DFT results

Crystal & Space group & Functional & Result \\
\hline
AlInGa2PSb3 & P1 & DFT-PBEsol & lattice parameter along the a axis 4.267 angstrom; length of lattice vector b 7.428 angstrom; c-axis lattice parameter 7.467 angstrom; theoretical density 5.043 g/cm^3; ⟨dNN⟩ 2.538 angstrom \\
Fe2TeS6 & P42/mnm & DFT-PBEsol & net spin moment 0.4 Bohr magnetons per atom \\